* TiPt2Ag (I4/mmm): DFT-HSE06 softest optical mode frequency at q = 0 (negative if unstable) 118.5 cm^-1
* Tl2AgAsTe2 (I-4m2): DFT-PBEsol softest optical mode frequency at q = 0 (negative if unstable) 24.77 cm^-1
* Pt3O8 (R-3): SevenNet-l3i5 (machine-learned potential) softest optical mode frequency at q = 0 (negative if unstable) 124.8 cm^-1
* beta-cristobalite silicon(IV) oxide (I-42d): DFT-r2SCAN softest optical mode frequency at q = 0 (negative if unstable) 141.6 cm^-1
* Ga<sub>5</sub>InSb<sub>6</sub> (R3), biaxial ε<sub>∥</sub> = -1%, (0001) plane: PET-OMAD-S (machine-learned potential) softest optical mode frequency at q = 0 (negative if unstable) 35.71 cm^-1
* NbTiSe<sub>4</sub> (P2/m), biaxial ε<sub>∥</sub> = +1%, (001) plane: GFN1-xTB (tight binding) (remark: doubtful: it relaxed to a cell whose proportions differ from the given one's by over 8%) softest optical mode frequency at q = 0 (negative if unstable) 57.54 cm^-1
* PtCuAl2 (I4/mmm): DFT-PBEsol softest optical mode frequency at q = 0 (negative if unstable) 91.72 cm^-1, phonon-limited in-plane resistivity ρ<sub>ab</sub> at 300 K 9.811 μΩ cm, c-axis resistivity due to electron-phonon scattering at 300 K 10.76 μΩ cm, λ 0.496, 300 K electron mean free path 13.59 nm
* ScGd<sub>3</sub>O (Pm-3m), under 6 GPa: DFT-HSE06 (remark: not the ground state) softest optical mode frequency at q = 0 (negative if unstable) 97.69 cm^-1